substrate-free ZrO2 film 6 cation layers thick, cut parallel to the (010) plane of the antipolar Pbca crystal, indexed with a = 10.1 Å, b = 5.3 Å, c = 5.1 Å, clean slab biaxially strained by +1.5% by r2SCAN+rVV10 (remark: not checked against measurements; the k-mesh can miss a band edge) -> average bulk-based EA of the two surfaces 4.54 eV
substrate-free Hf0.5Zr0.5O2 film 3 cation layers thick, cut parallel to the (111) plane of the monoclinic P21/c crystal, alternating Hf/Zr atomic layers, clean surfaces by r2SCAN+rVV10 (remark: not checked against measurements; the k-mesh can miss a band edge) -> average bulk-based EA of the two surfaces 3.02 eV